[HSE06] hafnium oxide (HfO₂) [No. 29], complex formed by O-site C and an interstitial H atom, charge 0, spin 1/2, on the O site with 3 Hf at a mean 2.10 Å, about C1 symmetry, nucleus: Hf with 6 O at 2.05 to 2.27 Å and 1 C at 2.27 Å, 2.27 Å from the atom with the most spin (remark: this charge is never the stable one; the electron may be partly the host's own; the isotropic part lacks core polarization): principal ¹⁷⁷Hf hyperfine value (smallest in size) = 64.7 MHz, principal ¹⁷⁷Hf hyperfine value (middle in size) = 64.9 MHz, principal ¹⁷⁷Hf hyperfine value (largest in size) = 87.4 MHz
[TASK on r2SCAN geometries] F-43m phase of GaSb with C-for-Sb substitution at 6.25% of the Sb positions (doping level 1.1×10²¹ cm⁻³), periodic array of neutral dopants, at the undoped r2SCAN+rVV10 lattice, no spin-orbit coupling (remark: not checked against measurements): dopant scattering potential for holes (rms matrix element times cell volume, between states 0.73 Å⁻¹ apart and 0.32 eV from the band edge) = 120 eV Å³
[r2SCAN+rVV10//rev-vdW-DF2] Co(CO)₃(NO)* → Co(CO)₂(NO)* + CO* on Si-terminated CoSi₂(111) with 2.7 N(CH₃)₂ nm⁻² preadsorbed, 1.12 nm² cell (remark: the same calculation in rev-vdW-DF2 missed its lab check on clean surfaces' barriers; DFT didn't follow the whole path; the clean surface's value is doubtful; it binds differently on the clean surface): energy of the transition state less that on the clean surface, both relative to the gas = -0.42 eV
[r2SCAN+rVV10//rev-vdW-DF2] the reaction Cu(hfac)(vtms)* → Cu(CF3C(O)CC(CF3)O)(vtms)* + H* on Al-terminated θ-CuAl2(001) precovered with 13.7 H per nm², 1.83 nm² cell, hfac: hexafluoroacetylacetonate, vtms: vinyltrimethylsilane, SiC5H12 (remark: the same calculation in rev-vdW-DF2 missed its lab check on clean surfaces' barriers; the surface itself rearranges; the layer rearranges into a higher form than its reference, and a lower one may exist; it may split as it lands; the barrier may be far too high, as the path may not begin at the reactant's lowest pose; may include a further rebuilding of the surface): activation barrier from the adsorbed reactant = 3.35 eV
[rev-vdW-DF2//r2SCAN+rVV10] hydrogen-terminated silicon (110) with one Si-H bond per top-layer atom, etch step (*Si)(*SiH)2Si• + HF(g) → (*Si)(*SiH)2SiF + H(g) (the dangling bond taking F from HF), 1.25 nm² cell (remark: not checked against measurements): reaction energy (from the separated reactants to the separated products) = 0.29 eV
[r2SCAN] In-for-As substitution near the interface of HfO₂ with In-terminated InAs(001), 1.1 Å into the InAs from interface 2, the lower cation-terminated (001) face of InAs against HfO2, at a site bonded to 4 In (remark: one site in one model; one charge is only metastable; includes a wider rearrangement of the stack; its depth differs with its charge; the same calculation in HSE06 missed its lab check): transition level above valence band of InAs (+1/0) = -0.05 eV
[r2SCAN] amorphous In-Ga-Zn-O (In:Ga:Zn = 5:1:6), O atom (bonded to 1 Ga and 2 Zn; 3.09 Å from the defect) at an O vacancy (charge +2; the missing O was bonded to 3 In and 1 Ga; nearest metals In at 2.4 Å, In at 2.5 Å, Ga at 2.6 Å, In at 2.8 Å and Zn at 3.4 Å) (remark: such values missed their lab check; a learned potential made the glass): quadrupole coupling C_Q of ¹⁷O = 5.34 MHz, field-gradient asymmetry η = 0.47
[rev-vdW-DF2 + harmonic transition-state theory] outward migration of nitrogen at the Ir(211) stepped surface, the most weakly bound atom of an adsorbed layer of 9.6 N atoms/nm² (7 per cell), with the others left on the surface, from its most stable site up to 2.15 Å deep to that on the surface (remark: not checked against measurements): log10 of the rate constant in s⁻¹ (200 °C) = 8.7, log10 of the rate constant in s⁻¹ (300 °C) = 9.5, log10 of the rate constant in s⁻¹ (400 °C) = 10.1
[harmonic transition-state theory on rev-vdW-DF2] the reaction Rh(cod)(Cp)* + O* → Rh(cyclo[CCH2CH2CHCHCH2CH2CH])(Cp)* + OH* on Rh(100), cod: 1,5-cyclooctadiene (remark: this method missed its lab check on barriers): log10 of the forward rate constant in s⁻¹ (200 °C, per site at unit coverages) = -2.1, log10 of the forward rate constant in s⁻¹ (300 °C, per site at unit coverages) = 0.5, log10 of the forward rate constant in s⁻¹ (400 °C, per site at unit coverages) = 2.3
[r2SCAN ΔSCF on r2SCAN+rVV10 geometries] hydroxylated (111) surface of MgO with a bridging OH coverage of 13.1 nm⁻², C atom (bonded to 2 F, and to O of the surface) of intact adsorbed CF2, coverage 1.09 per nm² (remark: its lab check passed, but had no case like this; at best metastable, as a reacted form is lower): core-level C 1s binding energy (from the vacuum level of the adsorbate-free surface, calibrated to one measured line) = 291.51 eV
[RPBE on rescaled rev-vdW-DF2 geometries] F diffusion into the W(100) surface, 1.2 F atoms/nm², from its most stable site up to 2.15 Å deep to that 2.15 to 4.3 Å deep (remark: not checked against measurements): overall barrier (without zero-point energy) = 0.82 eV
[PBEsol] a-InGaZnO₄ with 6.9 surface OH sites per nm², band of the bend of OH bonded to Ga and In (the lower in wavenumber of 2 such; one mode per cell) at the reacting site after the step O-ZrCl3* + H2O → O-ZrCl2(OH)* + HCl (earlier: ZrCl4 binds at O-H and loses Cl as HCl), 1.2 nm² cell (remark: not checked against measurements; one small patch, and a learned potential made the glass; other bonds also changed, which the equation doesn't show; the product may have lower forms): infrared intensity (per cell, field normal to the surface) = 0.4 km/mol
[RPBE//r2SCAN+rVV10] initially bare amorphous Al2O3, after adsorbing 5.4 HCl per nm², reaction HCl(g) → HCl(surface, split or whole), 1.11 nm² cell (remark: not checked against measurements; a rebuilt layer, which a real surface needn't reach; one patch of a glass that a learned potential made): mean reaction energy (from 2.7 per nm² up to this coverage) = -0.37 eV
[LAK on r2SCAN geometries] AlP (F-43m) with Si on 6.25% of the P sites (1.5×10²¹ cm⁻³), periodic array of neutral dopants, at the undoped r2SCAN lattice, no spin-orbit coupling (remark: not checked against measurements; its carriers are neither clearly free nor bound; the valence band edge is ill-defined): shift on doping of the lowest level into which the valence band edge splits = -0.385 eV, spectral weight of the lowest level into which the valence band edge splits = 32 %, shift on doping of the second-lowest level into which the valence band edge splits = 0.423 eV, spectral weight of the second-lowest level into which the valence band edge splits = 66 %
[PBEsol] a single Cr adatom on monolayer MoSe2 (remark: the same calculation in r2SCAN+rVV10 missed its lab check on metal adatoms; a closer site of lower spin may have been missed): adsorption energy from the free atom (negative if bound) = -1.290 eV
[r2SCAN] gallium nitride (GaN), complex formed by Ga-site Mn and N-site O, in its lowest form at each charge (remark: the pair may not be bound; not checked against measurements): lowest principal value of the elastic dipole (positive if it expands the crystal) (charge +2, Fermi level at the valence band top) = -4.5 eV, middle principal value of the elastic dipole (positive if it expands the crystal) (charge +2, Fermi level at the valence band top) = 2.8 eV, highest principal value of the elastic dipole (positive if it expands the crystal) (charge +2, Fermi level at the valence band top) = 8.6 eV
[optB86b-vdW on r2SCAN geometries] RhSi [Pnma], dissolved Ni, rich limits set by the pure elements or spontaneous vacancies, ignoring other compounds (remark: the same calculation in r2SCAN missed its lab check): equilibrium activation energy of diffusion by Rh vacancies, from its most stable site (Rh-rich) = 5.15 eV, equilibrium activation energy of diffusion by Si vacancies, from its most stable site (Rh-rich) = 2.17 eV, equilibrium activation energy of diffusion by Rh vacancies, from its most stable site (Si-rich) = 3.59 eV, equilibrium activation energy of diffusion by Si vacancies, from its most stable site (Si-rich) = 6.87 eV
[RPBE//r2SCAN+rVV10] (110) CuCl, reaction Cu(PMe3)* + PMe3(g) → Cu(PMe3)2* at a top Cu atom (originally bonded to 3 Cl), 1.60 nm² cell (remark: not checked against measurements; a state may be metastable; the whole slab distorted, so it may not be the real surface): reaction energy of the ligand's uptake = -0.15 eV
[r2SCAN] amorphous indium zinc oxide with an atomic In:Zn ratio of 1:2, O atom (bonded to 1 In and 3 Zn; to 2 In and 2 Zn without the defect; 1.51 Å from the defect) at an O vacancy (charge +2; the missing O was bonded to 1 In and 3 Zn; nearest metals Zn at 1.9 Å, Zn at 2.3 Å, In at 2.3 Å, Zn at 2.6 Å and Zn at 2.9 Å) (remark: not checked against measurements; a learned potential made the glass; without the cell's charged background, about 0.2 eV higher per unit of positive charge; with the core hole its sign may differ): initial-state O 1s binding-energy shift (relative to its element's mean in the defect-free film) = 0.23 eV, initial-state O 1s binding-energy shift (relative to the same atom without the defect) = 0.57 eV
[r2SCAN ΔSCF on r2SCAN+rVV10 geometries] hydroxylated hexagonal La2O3(0001), with 10.0 OH per nm², surface O atom (bonded to 5 La; 3.3 Å below the adsorbate-free surface's top heavy atom) beside reacted XeF2 (split into Xe (with no bond to the surface) and 2 × F (on La)), coverage 0.83 per nm² (remark: its lab check passed, but had no case like this; one of several forms of this termination; the surface is metastable, as it has a lower form; other products may be lower; a little less sure, as it converged slowly): core-level O 1s binding energy (from the vacuum level of the adsorbate-free surface, calibrated to one measured line) = 531.83 eV
[DD-RSH-CAM] alpha-BeO, Be-site W (remark: spin-orbit coupling matters here, and is left out; less sure for a partly filled d or f shell; the host's gap may be too wide): transition level above valence band (+4/+3) = 2.16 eV, transition level below conduction band (+4/+3) = 9.50 eV, transition level above valence band (+3/+2) = 3.28 eV, transition level below conduction band (+3/+2) = 8.38 eV, transition level above valence band (+2/+1) = 5.95 eV, transition level below conduction band (+2/+1) = 5.72 eV
[HSE06 on r2SCAN geometries] amorphous gallium zinc oxide with an atomic Ga:Zn ratio of 5:1, O atom (bonded to 3 Ga; to 2 Ga and 1 Zn without the defect; 2.64 Å from the defect) at an O vacancy holding one H (charge -1; as H on metal; the missing O was bonded to 3 Ga and 1 Zn; nearest metals Ga at 1.6 Å, Ga at 1.7 Å, Ga at 2.3 Å, Zn at 2.6 Å and Ga at 3.4 Å) (remark: such values missed their lab check; a learned potential made the glass; metals trap two of the electrons): quadrupole coupling C_Q of ¹⁷O = 5.66 MHz
[r2SCAN] zinc oxide (ZnO), interstitial Fe atom, charge +3, 5 unpaired electrons: distance from Fe to O (the nearest O) = 1.84 Å, stretching force constant between Fe and O (the nearest O) = 15.1 eV/Å², distance from Fe to O (the 2nd to 3rd nearest O) = 1.90 Å, stretching force constant between Fe and O (the 2nd to 3rd nearest O) = 10.4 eV/Å², distance from Fe to O (the 4th nearest O) = 1.98 Å, stretching force constant between Fe and O (the 4th nearest O) = 6.3 eV/Å²
[r2SCAN] amorphous In-Ga-Zn-O (In:Ga:Zn = 1:4:1), Ga atom (bonded to 4 O; 3.80 Å from the defect) at interstitial H (charge -1; as H on metal; nearest metals Ga at 1.7 Å, Zn at 1.9 Å, Ga at 2.5 Å, Ga at 2.6 Å and Ga at 3.2 Å) (remark: such values missed their lab check; a learned potential made the glass; usually not the lowest form at this charge): quadrupole coupling C_Q of ⁷¹Ga = 17.2 MHz, field-gradient asymmetry η = 0.06